Computed values

| Compound | Space group | Case | Method | Remark | Result |
|---|---|---|---|---|---|
| cubic diamond (carbon) | - | Sc(C), total spin moment of 1 μB in the 0 charge state and 0 μB in the -1 charge state | DFT-r2SCAN | - | generalised configuration coordinate offset ΔQ between the 0 and -1 charge states 2.60 amu^½ Å; ΔR_max between charge states 0 and -1 0.34 Å |
| β-silicon nitride | P6_3/m | C(N)-Vac(N) associate, on N bonded to 3 Si at 1.73 Å on average and N bonded to 3 Si at 1.74 Å on average, magnetization 0 μB per cell at charge +2 and 1 μB per cell at charge +1, not the lowest-energy form at charge +1 | HISS | one charge is never the lowest (negative U) | generalised configuration coordinate offset ΔQ between the +2 and +1 charge states 3.78 amu^½ Å; ΔR_max between charge states +2 and +1 0.53 Å |
| cubic magnesium oxide (MgO) | Fm-3m | Mn(Mg), total spin moment of 4 μB in the +1 charge state and 5 μB in the 0 charge state | DFT-r2SCAN | - | generalised configuration coordinate offset ΔQ between the +1 and 0 charge states 1.57 amu^½ Å; ΔR_max between charge states +1 and 0 0.17 Å |
| sphalerite (zinc sulfide) | - | Vac(S), total spin moment of 1 μB in the -1 charge state and 0 μB in the -2 charge state | DFT-r2SCAN | - | generalised configuration coordinate offset ΔQ between the -1 and -2 charge states 3.52 amu^½ Å; ΔR_max between charge states -1 and -2 0.21 Å |
| O_i near the a-Al2O3/a-In3GaZn2O8 interface | - | amorphous Al2O3 layer, 1.3 Å away from interface 1, bonded to 2 oxygen when the charge is +2 and to 3 aluminum when it is -2 | DFT-HSE06 | one site in one model; one charge is only metastable; the glass itself may hold the carrier; includes a wider rearrangement of the stack; not converged with the cell's size; its depth differs with its charge; this method missed its lab check; includes rebonding | mass-weighted structural difference between the equilibrium geometries in charge states +2 and +1 10.4 amu^½ Å |
| α-quartz silica | P3_221 | Sn(Si)-Vac(Si) associate, total spin moment of 0 μB in the 0 charge state and 1 μB in the -1 charge state | DFT-r2SCAN | the same atoms are lower as another defect | generalised configuration coordinate offset ΔQ between the 0 and -1 charge states 5.68 amu^½ Å; ΔR_max between charge states 0 and -1 0.61 Å |
| wurtzite gallium nitride | P6_3mc | P(N)-F(i) associate, total spin moment of 1 μB in the 0 charge state and 0 μB in the -1 charge state | DFT-HSE06 | one charge is never the lowest (negative U) | generalised configuration coordinate offset ΔQ between the 0 and -1 charge states 2.14 amu^½ Å; ΔR_max between charge states 0 and -1 0.22 Å |
| sinoite (disilicon dinitride oxide) | - | Sc(Si), total spin moment of 1 μB in the 0 charge state and 0 μB in the -1 charge state | DFT-HSE06 | - | generalised configuration coordinate offset ΔQ between the 0 and -1 charge states 2.02 amu^½ Å; ΔR_max between charge states 0 and -1 0.22 Å |
| zinc-blende gallium arsenide | F-43m | Rh(i), total spin moment of 2 μB in the +1 charge state and 1 μB in the 0 charge state | DFT-r2SCAN | - | generalised configuration coordinate offset ΔQ between the +1 and 0 charge states 4.15 amu^½ Å; ΔR_max between charge states +1 and 0 0.23 Å |
| monoclinic hafnium oxide | P2_1/c | W(i), total spin moment of 1 μB in the +3 charge state and 0 μB in the +2 charge state | DD-r2SCAN | - | generalised configuration coordinate offset ΔQ between the +3 and +2 charge states 2.59 amu^½ Å; ΔR_max between charge states +3 and +2 0.11 Å |
| diamond cubic silicon | - | Al(Si)-Ga(Si) associate, total spin moment of 1 μB in the -1 charge state and 0 μB in the -2 charge state | DFT-r2SCAN | the pair isn't bound at some charges | generalised configuration coordinate offset ΔQ between the -1 and -2 charge states 1.52 amu^½ Å; ΔR_max between charge states -1 and -2 0.12 Å |
| bixbyite indium oxide | Ia-3 | Mg(In)-Vac(In) associate, 6-fold O-coordinated In site (mean distance 2.18 Å) and 6-fold O-coordinated In site (mean distance 2.19 Å), total magnetic moment 2 μB for q = 0 and 1 μB for q = -1 | DD-r2SCAN | - | generalised configuration coordinate offset ΔQ between the 0 and -1 charge states 4.57 amu^½ Å; ΔR_max between charge states 0 and -1 0.62 Å |